Calculated properties

Crystal & System & Method & Remark & Result \\
\hline
N substituting for O together with added F near the amorphous SiO2/amorphous InGaZnO4 interface (structural model 2) & a-InGaZnO4 side of interface 1, d = 6.4 Å & HSE & one site in one model; includes a wider rearrangement of the stack; an unsure charge correction; not checked against measurements & passivation reaction energy (negative if exothermic) exchanging atoms with F2 molecules (Fermi level at mid-gap of amorphous InGaZnO4) -1.73 eV; passivation reaction energy (negative if exothermic) from HF, releasing 1/2 H2 (Fermi level at mid-gap of amorphous InGaZnO4) 1.18 eV \\
complex of one oxygen vacancy and 2 fluorine atoms near the a-HfO2/a-InGa3Zn2O8 interface & a-InGa3Zn2O8 side of interface 1, d = 6.3 Å & HISS & one site in one model; a nearby site is lower; a lower state of another sort isn't counted; a lower structure may be missing; not checked against measurements & passivation reaction energy (negative if exothermic) exchanging atoms with F2 molecules (Fermi level at mid-gap of amorphous InGa3Zn2O8) -6.41 eV; passivation reaction energy (negative if exothermic) from 2 HF, releasing H2 (Fermi level at mid-gap of amorphous InGa3Zn2O8) -0.33 eV \\
complex of one oxygen vacancy and 2 fluorine atoms near the a-HfO2/a-In2O3 interface & a-In2O3 side of interface 1, d = 2.4 Å & HSE & one site in one model; a lower structure may be missing; not checked against measurements & passivation reaction energy (negative if exothermic) exchanging atoms with F2 molecules (Fermi level at mid-gap of amorphous In2O3) -4.41 eV; passivation reaction energy (negative if exothermic) from 2 HF, releasing H2 (Fermi level at mid-gap of amorphous In2O3) 1.40 eV \\
As dangling bond (backed by one Al, one Ga and one In) with added F near the interface of Al2O3 on As-terminated In0.5Ga0.5As(001) & in the In0.5Ga0.5As, 1.1 Å away from interface 1 with Al2O3, top (001) face, arsenic termination & HISS & one site in one model; the site was built around H, so may be tight; a lower structure may be missing; the passivant doesn't stay bonded at the defect; the defect moves or rebonds away from this site; not checked against measurements & passivation reaction energy (negative if exothermic) exchanging atoms with F2 molecules (Fermi level at mid-gap of In0.5Ga0.5As) -4.59 eV; passivation reaction energy (negative if exothermic) from HF, releasing 1/2 H2 (Fermi level at mid-gap of In0.5Ga0.5As) -1.55 eV \\
complex of one oxygen vacancy and 2 fluorine atoms near the a-Al2O3/a-InGaZnO4 interface & a-InGaZnO4 side of interface 2, d = 2.5 Å & r²SCAN & one site in one model; a nearby site is lower; a lower state of another sort isn't counted; a lower structure may be missing; not checked against measurements & passivation reaction energy (negative if exothermic) exchanging atoms with F2 molecules (Fermi level at mid-gap of amorphous InGaZnO4) -6.42 eV; passivation reaction energy (negative if exothermic) from 2 HF, releasing H2 (Fermi level at mid-gap of amorphous InGaZnO4) -0.79 eV \\
complex of one oxygen vacancy and 2 fluorine atoms near the a-Al2O3/a-In3GaZn2O8 interface & a-Al2O3 side of interface 1, d = 5.2 Å & r²SCAN & one site in one model; a nearby site is lower; a lower state of another sort isn't counted; a lower structure may be missing; not checked against measurements & passivation reaction energy (negative if exothermic) exchanging atoms with F2 molecules (Fermi level at mid-gap of amorphous In3GaZn2O8) -6.78 eV; passivation reaction energy (negative if exothermic) from 2 HF, releasing H2 (Fermi level at mid-gap of amorphous In3GaZn2O8) -1.15 eV \\
O vacancy plus 2 extra F atoms near the interface between (001)-oriented bixbyite In2O3 and an amorphous Al2O3 overlayer & a-Al2O3 side of interface 1, d = 1.9 Å & r²SCAN & one site in one model; includes a wider rearrangement of the stack; a lower structure may be missing; not checked against measurements & passivation reaction energy (negative if exothermic) exchanging atoms with F2 molecules (Fermi level at mid-gap of bixbyite In2O3) -5.14 eV; passivation reaction energy (negative if exothermic) from 2 HF, releasing H2 (Fermi level at mid-gap of bixbyite In2O3) 0.49 eV \\